r2SCAN on PBEsol geometries gives a random distribution of interstitial boron in cubic aluminium (Fm$\bar{3}$m, #225) (5.8 for every 100 atomic sites of the perfect crystal) a rough share of the projected density of states at the Fermi level (on Al) of 90 % and a rough share of the projected density of states at the Fermi level (on B) of 10 %.

PBEsol ΔSCF on r2SCAN+rVV10 geometries gives a Hf atom (in Cl2Hf; bonded to 2 Cl, and to 3 N of the surface) of reacted HfCl4 (split into Cl2Hf (on N and Si) and 2 × Cl (on Si)) on clean β-Si$_3$N$_4$(10$\bar{1}$0) surface (coverage 0.76 × 10¹⁴ cm⁻²) (remark: its lab check passed, but had no case like this; its calibration, in a metal, may not carry over; other products may be lower; less sure, as electrons probably drifted into a level that the hole pulls down; less sure for a transition metal in a compound) a core-level Hf 4f7/2 binding energy (from the vacuum level of the adsorbate-free surface, calibrated to one measured line) of 22.50 eV.

r2SCAN with semicore states predicts that a Ga atom (bonded to 4 O at 1.83 to 1.96 Å) in amorphous oxide with a metal composition of In:Ga:Zn = 3:2:1 (quenched, defect-free, sample ID 1) (remark: such values missed their lab check; a learned potential made the glass) has a quadrupole coupling C_Q of ⁷¹Ga of -26.7 MHz.

r2SCAN+rVV10 gives a free-standing (110) slab of monoclinic (P21/c) Hf$_{0.5}$Zr$_{0.5}$O$_2$ with 8 cation layers (alternating Hf and Zr planes, in-plane lattice parameters relaxed, as-cut areas used, clean surfaces) (remark: not checked against measurements) an effective coordination number in cation layer 1 (counted from the surface, mean of both faces) of 5.35, an effective coordination number in cation layer 2 (counted from the surface, mean of both faces) of 6.4, an effective coordination number in cation layer 3 (counted from the surface, mean of both faces) of 6.6 and an effective coordination number in cation layer 4 (counted from the surface, mean of both faces) of 6.7.

rev-vdW-DF2 gives solid Zr(C6H10NO2)2(OtBu)2 (C6H10NO2 has SMILES CC([O-])=CC(=O)N(C)C) (hypothetical molecular crystal built by substitution into the Ti analogue's structure, C2/c, 2 f.u. per primitive cell) (remark: this method missed its lab check on differences between like compounds; probably too high, as the crystal has no thermal expansion or disorder) a sublimation entropy at 298 K and 1 bar of 322 J/(mol K).

B2GP-PLYP-D3(BJ)//ωB97X-D3(BJ) predicts that the gas-phase dissociative ionization e⁻ + ZnMe2(thf) → ZnMe(thf) + CH3⁺ + 2 e⁻ (thf: tetrahydrofuran) (remark: not checked against measurements) has a thermochemical threshold energy at 0 K of 12.91 eV.

r²SCAN gives Si on As's site in zinc-blende InAs (F-43m) (charge -1) a distance from Si to In (the 4 nearest In) of 2.57 Å.

ωB97M(2) with measured sublimation enthalpies predicts that the reaction Ir(MeCp)(chd)(g) → Ir(s) + chd(g) + 17/18 cyclo[C(CH2)CHCHCHCH](g) + 1/3 CH4(g) (chd: 1,3-cyclohexadiene) (remark: the same calculation in ωB97M-V missed its lab check) has a reaction enthalpy at 298 K of 1.58 eV.

PBEsol ΔSCF on r2SCAN+rVV10 geometries gives a Cl atom (bonded to Ti of the surface; one of 2 alike) of reacted Cl2 (split into 2 × Cl (on Ti)) on clean C54-TiSi$_2$(001) slab (coverage 0.64 × 10¹⁴ cm⁻²) (remark: its lab check passed, but had no case like this; the thin slab distorts; the surface is metastable, as it has a lower form; other products may be lower) a core-level Cl 2p3/2 binding energy (from the Fermi level, calibrated to one measured line) of 198.13 eV.

HSE06-D3(BJ)//r2SCAN+rVV10 gives the reaction O-H* + Ru(chd)(CO)3 → O-Ru(CO)3(chd·H)* (Ru(chd)(CO)3 = tricarbonyl(1,3-cyclohexadiene)ruthenium) on a-Al$_2$O$_3$ with a surface OH coverage of 7.2 per nm² (1.11 nm² surface unit cell) (remark: r2SCAN+rVV10 missed its lab check on barriers; a lower path may exist; one patch of a glass that a learned potential made; the slab has a lower form) an activation barrier (from the adsorbed state) of 2.04 eV and a transition-state energy (relative to the separated reactants) of 1.05 eV.

r²SCAN gives an O atom (neighbours In at 2.00 Å (which has 4 O), In at 2.03 Å (5 O), In at 2.19 Å (5 O); 3.04 Å from the defect) at an O vacancy (charge +2; the missing O was bonded to 1 In and 2 Zn; nearest metals In at 2.4 Å, Zn at 2.4 Å, Zn at 2.7 Å, In at 3.6 Å and In at 3.7 Å) in indium zinc oxide (amorphous, 5 In per 1 Zn) (remark: not checked against measurements; a learned potential made the glass; without the cell's charged background, about 0.2 eV higher per unit of positive charge; with the core hole its sign may differ) an initial-state O 1s binding-energy shift (relative to its element's mean in the defect-free film) of 0.48 eV and an initial-state O 1s binding-energy shift (relative to the same atom without the defect) of 0.71 eV.

DLPNO-CCSD(T)/CBS//B3LYP-D4 plus ωB97M-V/SMD solvation gives Si-H bond cleavage in Si(SiH$_3$)F$_2$-H (Si cluster model) by aqueous F⁻ (1 M etchant, 3 more waters treated explicitly, associative channel) (remark: this method missed its lab check) a Gibbs energy of the reactant complex relative to the separated reactants (25 °C) of 44.6 kJ/mol, a Gibbs energy of the first transition state relative to the separated reactants (Si-F forms and Si-O forms, 25 °C) of 91.1 kJ/mol, a Gibbs energy of the intermediate relative to the separated reactants (adduct, 25 °C) of 24.8 kJ/mol, a Gibbs energy of the second transition state relative to the separated reactants (Si-H breaks and 3 H transfers, 25 °C) of 90.7 kJ/mol and a Gibbs energy of the product complex relative to the separated reactants (25 °C) of -101.8 kJ/mol.

B3LYP-D4/C-PCM predicts that the first transition state (TS1) in the aqueous reaction of F⁻ with ScF$_2$(H$_2$O)-OSc(OH)$_2$(H$_2$O) (Sc$_2$O$_3$ model cluster, Sc-O scission) (3 further explicit waters, etchant at 1 mol/L, a path on which the metal first binds the new group; at this point: Sc-F forms) has a Sc-O distance (bond to the leaving group) of 2.091 Å, a magnitude of the imaginary frequency of 113 cm-1, a Sc-F distance (forming bond) of 2.796 Å and an angle between the forming bond and the bond to the leaving group of 75 degrees.

optB88-vdW//rev-vdW-DF2 gives the reaction Mo(C6H6)* → Mo* + C6H6* on Si-terminated hexagonal MoSi2(10-11) (remark: this method puts whole depositions too far uphill) a reaction energy (each species adsorbed separately) of 1.67 eV.

RPBE + transition-state theory with a kT/h prefactor predicts that a-Al$_2$O$_3$/a-InGaZn$_4$O$_7$ interface with a nearby oxygen vacancy (1.4 Å into the amorphous InGaZn4O7 from interface 2, total charge 0, reaction: the O vacancy + H2 → 2 H on its cations) (remark: one path at one site in one model; the reactants have a lower arrangement; not checked against measurements) has a log10 of the zero-point-corrected forward rate per second (at 125 °C) of 3.7 and a log10 of the zero-point-corrected forward rate per second (at 400 °C) of 7.7.

dielectric-dependent range-separated hybrid r2SCAN predicts that an adatom of Cl on free-standing monolayer GaSe (remark: such values missed their lab check) has a transition level above valence band (+1/0) of 1.68 eV, a transition level below conduction band (+1/0) of 2.06 eV, a transition level relative to the vacuum level (+1/0) of -5.11 eV, a transition level above valence band (0/-1) of 2.11 eV, a transition level below conduction band (0/-1) of 1.63 eV and a transition level relative to the vacuum level (0/-1) of -4.68 eV.

HSE predicts that wurtzite AlN with Ca on 8.33% of the cation sites and Ge on 8.33% of the cation sites (stress-free, one quasi-random Al40Ca4Ge4N48 cell) (remark: the same calculation in r2SCAN+rVV10 missed its lab check) has an electromechanical coupling kt² of 6.7 %.

HSE gives N on Ga's site in wurtzite GaN (P63mc) (charge +3, spin 1/2, about Cs symmetry, nucleus: N with 3 N at 1.30 to 1.39 Å, part of the defect, 2.92 Å from the atom with the most spin) a net p spin on the atom (in its PAW sphere) of 0.004 electrons.

a collision-limit estimate on ωB97M-V//PBE0-D3(BJ) with Lindemann falloff gives the gas-phase reaction CHCCHCCF2 → CHCCHCCF + F (remark: not checked against measurements) a log10 of an upper bound on the rate constant in s⁻¹ (300 °C, in 100 Pa of N2) of -23.8.

scalar-relativistic PBE0 predicts that a neutral W atom interacting with a neutral Pb atom in vacuum (lowest electronic state found, head-on collision, vs. center-of-mass energy) (remark: not checked against measurements) has a distance of closest approach (at 300 eV) of 1.033 Å, a distance of closest approach (at 1000 eV) of 0.785 Å and a distance of closest approach (at 3000 eV) of 0.592 Å.

r2SCAN + Boltzmann transport with a constant mean free path gives tetragonal Au$_2$Y (I4/mmm, #139) (structure optimized with r2SCAN) (remark: this method missed its lab check; the mean Hall coefficient's sign depends on the scattering that is assumed; the bands' parts of the mean Hall coefficient nearly cancel, so unequal scattering could change even its sign) an ordinary weak-field Hall coefficient at 295 K (negative if electron-like) (field along a) of -1.47 ×10⁻¹⁰ m³/C, an ordinary weak-field Hall coefficient at 295 K (negative if electron-like) (field along c) of 2.89 ×10⁻¹⁰ m³/C and an ordinary weak-field Hall coefficient at 295 K (negative if electron-like) (averaged over directions) of -0.016 ×10⁻¹⁰ m³/C.

r²SCAN predicts that a Si-on-Hf substitution next to a Si-on-Hf substitution in ferroelectric orthorhombic hafnium dioxide (most stable geometry for each charge state) (remark: not checked against measurements) has a lowest principal value of the elastic dipole (positive if it expands the crystal) (charge 0) of -28.8 eV, a middle principal value of the elastic dipole (positive if it expands the crystal) (charge 0) of -15.8 eV and a highest principal value of the elastic dipole (positive if it expands the crystal) (charge 0) of 8.5 eV.

PBE0-D3(BJ)/SMD//B3LYP-D4 gives hydrolytic cleavage of the silicon–oxygen bond of the SiO$_2$ model compound Si(OH)$_2$F-OSiH$_3$ by H$_3$O⁺ in aqueous acid (1 M etchant, 4 more waters treated explicitly, associative channel) (remark: this method missed its lab check; probably too high, as the hydronium must stay beside the bond) a Gibbs energy of the reactant complex relative to the separated reactants (25 °C) of 12.3 kJ/mol, a Gibbs energy of the first transition state relative to the separated reactants (Si-O forms, 25 °C) of 54.5 kJ/mol, a Gibbs energy of the first intermediate relative to the separated reactants (adduct, 25 °C) of 45.1 kJ/mol, a Gibbs energy of the second intermediate relative to the separated reactants (adduct, 25 °C) of 63.6 kJ/mol, a Gibbs energy of the third transition state relative to the separated reactants (H transfer, 25 °C) of 68.7 kJ/mol and a Gibbs energy of the third intermediate relative to the separated reactants (adduct, 25 °C) of 64.7 kJ/mol.

HSE predicts that interstitial P in ScAl7N8 (Cm) (an ordered alloy) (remark: a lower state may be missing; the guest may have taken a host atom's site; the host's gap may be too narrow; this method missed its lab check) has a transition level above valence band (-1/-3) of 4.95 eV and a transition level below conduction band (-1/-3) of 0.42 eV.

r2SCAN on r2SCAN+rVV10 geometries gives a surface O atom (bonded to 2 Si of the adsorbate; 0.7 Å above the adsorbate-free surface's top heavy atom) beside reacted Si2H6 (split into H3OSi (with O from the slab, with no bond to the surface) and SiH3 (on O)) on bare amorphous InGaZnO4 (coverage 0.86 per nm²) (remark: one small patch, and a learned potential made the glass; other products may be lower) a Bader charge of O (ground state) of -1.64 e and a Bader charge of O (with the core hole, counting its charge) of -0.93 e.

transition-state theory on optB88-vdW//r2SCAN+rVV10 predicts that the reaction Hf(NEtMe)4 → Hf(NEtMe)3* + NEtMe* (Hf(NEtMe)4 = tetrakis(ethylmethylamido)hafnium) at a full inhibitor layer of pyridine (bound by pyridine → C5H4N* + ½ H2; 4.7 per nm²), less one molecule per cell, on clean (110) surface of tungsten (1.48 nm² surface unit cell, gas-phase pressure of 10 Pa) (remark: not checked against measurements; from a constrained structure, not a true saddle; the final products' energy is unknown; with estimated vibrations) has a log10 of the net rate per site in s⁻¹, ignoring competing reactions (150 °C) of -39.7, a log10 of the net rate per site in s⁻¹, ignoring competing reactions (250 °C) of -33.5 and a log10 of the net rate per site in s⁻¹, ignoring competing reactions (350 °C) of -29.2.

RPBE ΔSCF on r2SCAN+rVV10 geometries predicts that a surface Mo atom (bonded to 10 Mo, and to N of the adsorbate; 0.1 Å above the adsorbate-free surface's top heavy atom) beside intact adsorbed aniline on pristine molybdenum (110) substrate (coverage 0.89 × 10¹⁴ cm⁻²) (remark: its lab check passed, but had no case like this) has a core-level Mo 3d5/2 binding energy (from the Fermi level, calibrated to one measured line) of 227.84 eV and a core-level Mo 3d5/2 binding-energy shift (relative to the substrate's own line) of -0.06 eV.

transition-state theory on rev-vdW-DF2//r2SCAN+rVV10 gives the reaction [CH3O3S]* + Ru(tmm)(CO)3 → [CH3O3S]Ru(tmm)(CO)2* + CO (Ru(tmm)(CO)3 = tricarbonyl(trimethylenemethane)ruthenium) at a full inhibitor layer of methanesulfonic acid (bound by MeSO3H + OH* → CH3SO3* + H2O; 0.7 per nm²) on methylated amorphous SiO2 (a model of SiOCH), with 2.8 Si-CH3 and 1.4 OH per nm² (1.45 nm² cell, gas at 10 Pa) (remark: not checked against measurements; an unconfirmed saddle; one patch of a glass that a learned potential made; the slab may have a lower form; with estimated vibrations) a log10 of the rate constant of the reaction from the adsorbed state in s⁻¹ (250 °C) of -5.1.

ωB97M-V//ωB97X-D3(BJ) predicts that the gas-phase dissociative electron attachment e⁻ + SiI(NMe2) → Si(NMe2)⁻ + I (remark: not checked against measurements; a ground state's spin is unsure) has a thermochemical threshold energy at 0 K of 2.96 eV.

r2SCAN+rVV10 gives an inhibitor layer of bis(dimethylamino)dimethylsilane (bound by SiMe2(NMe2)2 → SiC6H17N2* + ½ H2) on clean (111) surface of platinum (1.67 nm² slab cell, inhibitor loading 0.6 molecules/nm²) a fraction of the surface covered by the molecules' van der Waals spheres of 0.32, a diameter of the widest opening of 8.0 Å and a mean height of the molecules' top atoms above the surface of 5.2 Å.

DD-PBE0 on HSE06 geometries predicts that a Ga-on-As antisite defect in gallium monoarsenide (charge -1, spin 1/2, about C3v symmetry, nucleus: Ga with 3 As at 2.45 to 2.46 Å and 1 Ga at 2.55 Å, 2.55 Å from the atom with the most spin) has a net spin on the atom (in its Voronoi cell) of 0.199 electrons.

ωB97M-V//ωB97X-D3(BJ) predicts that InBr$_3$(CO)⁻(g, loosely bound complex) → InBr$_3$⁻(g) + CO(g) (remark: not checked against measurements) has a dissociation energy at 0 K of 0.09 eV.